Task: estimate the B2GP-PLYP-D3(BJ)//ωB97X-D3(BJ) result for the gas-phase dissociative electron attachment e⁻ + GaMe(OAc) → Ga(OAc)⁻ + CH3 (remark: not checked against measurements).
Answer: thermochemical onset at 0 K 1.05 eV

Task: estimate the PBE0-D3(BJ)//ωB97X-D3(BJ) result for the gas-phase dissociative ionization e⁻ + ZnMe(NiPr2) → ZnMe⁺ + NiPr2 + 2 e⁻ (remark: not checked against measurements).
Answer: thermochemical onset at 0 K 10.25 eV